| compound | case | method | remark | core-level O 1s binding energy (from the vacuum level of the adsorbate-free surface, calibrated to one measured line) [eV] | core-level O 1s binding-energy shift (relative to the substrate's own line) [eV] |
|---|---|---|---|---|---|
| dried a-SiO$_2$ with strained, exposed Si atoms and 1.4 free OH groups per nm² | O atom (in C3H5O2; bonded to C) of reacted EtCOOH (split into C3H5O2 (on Si) and H (on O)), surface coverage 0.69 nm⁻² | HSE06 ΔSCF on r2SCAN+rVV10 geometries | its lab check passed, but had no case like this; one small patch, and a learned potential made the glass; the surface is metastable, as it has a lower form; other products may be lower | 538.03 | -0.13 |